First-principles data

Crystal; Space group; Case; Functional; Result
Pd8In2Se (palladium indium selenide); P4/mmm; -; r²SCAN; "highest lattice vibrational frequency 229 cm^-1; mean vibrational frequency 130 cm^-1; Debye temperature from the mean phonon frequency 250 K; largest phonon band gap 0 cm^-1; ZPE 24.2 meV per atom; c_V(298 K) 0.228 J/(g K)"
BiO6SbW; C2; electrons in the conduction band; HSE06 + spin-orbit coupling; "Seebeck coefficient α for a doping density of 1e+18/cm³ at 600 K -600 uV/K; Seebeck coefficient α for a doping density of 1e+19/cm³ at 600 K -402 uV/K; Seebeck coefficient α for a doping density of 1e+20/cm³ at 600 K -206 uV/K; Seebeck coefficient α for a doping density of 1e+21/cm³ at 600 K -63 uV/K"